First-principles data

1. glassy InGaZnO4, Ga atom (neighbours O at 1.86, 1.88, 1.95, 2.01 and 2.02 Å; nearest metal Zn at 2.79 Å; 2.38 Å from the defect) at an O vacancy (charge +2; the missing O was bonded to 1 In, 2 Ga and 1 Zn; nearest metals In at 2.3 Å, Zn at 2.3 Å, Ga at 2.4 Å, Ga at 2.7 Å and Ga at 2.9 Å): r²SCAN ΔSCF (remark: not checked against measurements; a learned potential made the glass; includes a lasting rearrangement of the glass; without the cell's charged background, about 0.2 eV higher per unit of positive charge) Ga 2p core-level binding energy shift relative to the Ga average in the defect-free film -0.11 eV
2. glassy Ga2O3, Ga atom (with a share of the trapped electrons; neighbours O at 1.85, 1.92 and 1.97 Å; nearest metal Ga at 2.41 Å; 2.47 Å from the defect) at interstitial H (charge -1; as a hydroxyl; nearest metals Ga at 2.4 Å, Ga at 2.5 Å, Ga at 2.5 Å, Ga at 2.6 Å and Ga at 2.9 Å): LAK ΔSCF on r²SCAN geometries (remark: not checked against measurements; a learned potential made the glass; metals trap two of the electrons, and in HSE06 such forms are almost never as stable as charge +1; without the cell's charged background, about 0.2 eV higher per unit of positive charge) Ga 2p core-level binding energy shift relative to the Ga average in the defect-free film -0.28 eV